First-principles data

1. initially bare Ge(100), with buckled dimers (p(2×2)), then modified (added HCl: 6.3 per nm²), recoil ejection of GeHCl2 from the surface, kick along the outward normal to the group GeHCl2 as a whole, which has 1 Ge-Ge bond to the surface and whose Ge lies 1.80 Å below the highest atom, 1.28 nm² cell at 0 K: DFT (r2SCAN) length of its Ge-Ge bond to the surface (before the kick) 2.47 Å, average intra-group Ge-Cl bond length before the kick 2.15 Å, d(Ge-H) within the group, prior to the kick 1.53 Å, sum of Bader charges over the group's atoms prior to recoil -0.04 e